Computed values

We ran DFT-r2SCAN on trigonal Sr2AgIn6 (P-3m1) and found that its absorption of a small sphere in water (400 to 700 nm) is 17 μm²/μm³ and its absorption of a small sphere in water (700 to 1350 nm) is 3.8 μm²/μm³.

When IrTe2 (C2/m) is calculated with DFT-r2SCAN, the absorption of a small sphere in water (400 to 700 nm) is 8.5 μm²/μm³ and the absorption of a small sphere in water (700 to 1350 nm) is 3.4 μm²/μm³.

We ran DFT-r2SCAN on Y2Pt9Sn (P4/mmm) and found that its absorption of a small sphere in water (400 to 700 nm) is 10 μm²/μm³ and its absorption of a small sphere in water (700 to 1350 nm) is 4.2 μm²/μm³.

When trigonal Ca3Cu2Zn2Bi4 (P-3m1) is calculated with r2SCAN+rVV10, the absorption of a small sphere in water (400 to 700 nm) is 8.6 μm²/μm³ and the absorption of a small sphere in water (700 to 1350 nm) is 1.2 μm²/μm³.